First-principles data

1. CaLa2Se4 (I-42d): HSEsol static ε_r 18.8
2. silicon mononitride (#61): r2SCANh static ε_r 8.1
3. SrFe2O4 (Pnma): r2SCAN+U, with HSE06's ε∞ static ε_r 21.1
4. InTl3Sb2Te2Se4 (#10): r2SCAN static ε_r 120.6